{"formula": "monoclinic HfO2", "case": "Hf-site As (As_Hf), global-minimum configuration found for each charge state", "xc": "r2SCAN", "remark": "not checked against measurements", "relaxation volume in charge state -1 with the Fermi level at the valence band maximum [Å3]": 7.5, "relaxation volume of the defect with charge -1, electron chemical potential at the CBM [Å3]": 6.7, "biaxial strain coefficient of the formation energy ((001) plane, tensile strain positive) in charge state -1, Fermi energy at the valence-band maximum [meV/%]": -84, "strain derivative of the defect formation energy under uniaxial tension along [100], charge state -1, Fermi level at the VBM [meV/%]": -96}
{"formula": "4H-SiC", "case": "O at an interstitial site paired with a Si monovacancy (O_i–V_Si), global-minimum configuration found for each charge state", "xc": "DD-r²SCAN", "remark": "not checked against measurements", "relaxation volume in charge state -1 with the Fermi level at the valence band maximum [Å3]": 1.5, "relaxation volume of the defect with charge -1, electron chemical potential at the CBM [Å3]": 1.0, "biaxial strain coefficient of the formation energy ((001) plane, tensile strain positive) in charge state -1, Fermi energy at the valence-band maximum [meV/%]": 109, "strain derivative of the defect formation energy for uniaxial stress along [100] (tensile strain positive), charge state -1, EF at the VBM, minimum over defect orientations [meV/%]": -21, "formation energy change per unit tensile strain under [100] uniaxial stress, highest value over orientations, q = -1, EF at the valence band maximum [meV/%]": 171}